* SrNi2Si2 (I4/mmm), neutral Ni vacancy, 25-atom cell, from the pure elements: PBEsol formation energy 1.68 eV
* tetragonal CaHfNi2 (P4/mmm), substitutional Cd on the Ca site, 12.5% Cd-doped: r2SCAN density of states within about 0.4 eV of the Fermi level 0.599 states/eV per atom
* hexagonal LiBaP (P-6m2): HSE06 calculated widest gap near the Fermi level 1.401 eV, calculated gap between filled and empty levels 1.401 eV
* monoclinic Ag2SiS3 (P21/c), substitutional Se on the S site (site 3 of 3), 1 out of 12: DD-RSH-CAM calculated widest gap near the Fermi level 3.033 eV, calculated gap between filled and empty levels 3.033 eV
* monoclinic N2H3I3 (P21/m), substitutional Ge on the N site (4-fold site), 1 out of 8: r2SCAN+rVV10 calculated widest gap near the Fermi level 0.879 eV, calculated gap between filled and empty levels 0.000 eV
* rhombohedral ScZn3GaO6 (R3m), neutral vacancy on the O sublattice (site 1 of 6), 33-site supercell, all Δμ = 0 relative to the elemental phases: HSE06 formation energy 4.39 eV
* trigonal YbAl2Si2 (P-3m1), neutral H interstitial, 30-atom supercell: mBEEF density of states within about 0.4 eV of the Fermi level 0.145 states/eV per atom
* Ba2LaRuO6 (R-3), C substituting for O, 1 in 18: r2SCAN+D3(BJ) (remark: not the ground state; doubtful: it includes the strain energy of another functional's geometry) substitution energy 5.96 eV
* hexagonal Ca3PtAl3Sn2(10-10) slab (P-62m), thickness t = 12.5 Å: PET-MAD-S 1.6 (machine-learned potential) surface energy 0.92 J/m²
* tetragonal TaW2Mo (P4mm): SG4 density of states within about 0.2 eV of the Fermi level 0.411 states/eV per atom, mean Fermi velocity 7.394 10⁵ m/s
* trigonal GaAl3As2Sb2 (P3m1), substitutional Cd on the Ga site, 1 out of 4: SCAN calculated gap between filled and empty levels 0.000 eV
* In2Ga4PAs5 (Cm), Sn substituting for In (next to 2 As and 2 P), 1 in 6: r2SCAN lattice constant a 13.56 Å, lattice constant b 4.085 Å, lattice constant c 11.64 Å, mean distance from the doped site to its 4 nearest neighbours 2.633 Å, change in volume per atom 0.965 %
* monoclinic Zn3SSe2 (Cm), neutral S antisite on the Se site (site 3 of 4), 36-site supercell, all Δμ = 0 relative to the elemental phases: PBEsol+D3(BJ) (remark: doubtful: it includes the strain energy of another functional's geometry) formation energy -0.62 eV
* TaIrSi (Pnma), neutral Ir vacancy, 24-atom cell, from the pure elements: PBEsol formation energy 2.82 eV
* triclinic TaNb3Mo (P-1): PBEsol bulk modulus 203 GPa
* monoclinic SrLa2SnO6 (P21/c): PBEsol elastic Debye temperature 361.8 K
* ZnTe (F-43m), Mn substituting for Zn, 1 in 16: OFR2 net spin moment of the cell 4.999 μB, largest spin moment on one atom 4.269 μB
* orthorhombic TaW3Se8 (Imm2), substitutional As on the Se site (site 4 of 4), 1 out of 16: vdW-DF2 density of states within about 0.4 eV of the Fermi level 0.307 states/eV per atom
* tetragonal Pd2CuSn (P4/mmm), neutral Pd antisite on the Sn site, 32-atom supercell: HSE06 density of states within about 0.4 eV of the Fermi level 0.249 states/eV per atom
* TaNb3Ru2 (Amm2): vdW-DF3-opt2 formation energy -0.21 eV per atom
* tetragonal Sn8GeSi7 (P-4): HSE06 calculated widest gap near the Fermi level 0.639 eV, calculated gap between filled and empty levels 0.639 eV
* monoclinic SnSi7C2 (Cm), neutral vacancy on the Si sublattice (site 4 of 7), 30-atom supercell: PBEsol (remark: doubtful: a missing or small moment may come from starting with too little spin, or none) density of states within about 0.4 eV of the Fermi level 0.213 states/eV per atom
* monoclinic Ag2HgSiSe3Te (Cm), substitutional S on the Se site (site 2 of 2), 1 out of 12: optPBE-vdW (remark: doubtful: it includes the strain energy of another functional's geometry) substitution energy -0.33 eV
* hexagonal SrTa4O11 (P6322): mBEEF (remark: doubtful: it includes the strain energy of another functional's geometry) formation energy -3.15 eV per atom